Computed values

BiBaSbB2O7 (No. 146) was studied in vdW-DF3-opt1, where its computed energy band gap equals 2.6 eV.
Chromium incorporated on the niobium sublattice in NbTa2VC4 (No. 166) (site fraction 1/4) was studied in DFT-PBEsol, where its density of states within about 0.4 eV of the Fermi energy equals 0.387 states/eV per atom, its DOS spin polarization near E_F equals -2.86 % and its maximum local spin moment equals 1.378 Bohr magnetons.
Within HSE06+D3(BJ), a neutral Te-on-Se antisite (site 1 of 2) in PtSeTe (P-3m1) (36-atom cell, from the pure elements) (remark: doubtful: it includes the strain energy of another functional's geometry) is found to have a defect formation enthalpy ΔH_f of -0.2 eV.
The (100) face of CoHfGe (No. 62) (12.8 Å thick layer) was studied in DFT-HSE06 (remark: doubtful: it includes the strain energy of another functional's geometry), where its γ_surf equals 2.3 J/m2.
Al2TeSe4 (No. 87) was studied in DFT-PBEsol (remark: doubtful), where its electron effective mass equals 0.25 m_0.
Within rVV10, a neutral tellurium-on-sulfur antisite (site 6 of 6) in Zr2Hf3S6Te4 (No. 1) (vs. pure elements, 30 atoms/cell) (remark: doubtful: it relaxed to a cell whose proportions differ from the given one's by over 8%) is found to have a defect formation enthalpy ΔH_f of 1.3 eV.
Within vdW-DF2, manganese incorporated on the cobalt sublattice (9-fold site) in ZnCo2Y6 (No. 71) (site fraction 1/8) is found to have a density of states within about 0.4 eV of the Fermi energy of 1.072 states/eV per atom, a DOS spin polarization near E_F of -6.24 %, a total spin moment per cell of 2.749 Bohr magnetons and a maximum local spin moment of 2.807 Bohr magnetons.
A neutral potassium vacancy defect (site 2 of 2) in LaK2RbI6 (No. 146) (cell size N_atoms = 30) was studied in SCAN+rVV10, where its total spin moment per cell equals 1 Bohr magnetons and its maximum local spin moment equals 0.098 Bohr magnetons.
Within MACE-MPA-0 (machine-learned potential), Gd substituting for Nb in L12 NbRu3 (Pm-3m) (1 in 8) is found to have an energy of substitution of 1.3 eV.
Ba substituting for La in La2Pt3GaSi4 (C222) (1 in 6) was studied in DFT-PBEsol, where its density of states within about 0.4 eV of the Fermi energy equals 0.352 states/eV per atom.
TlK2PO4 (No. 44) was studied in HISS, where its computed direct band gap equals 5.609 eV.
The (11-20) face of WZnN2 (No. 194) (5.8 Å thick layer) was studied in mBEEF (remark: doubtful: it includes the strain energy of another functional's geometry), where its γ_surf equals 2.5 J/m2.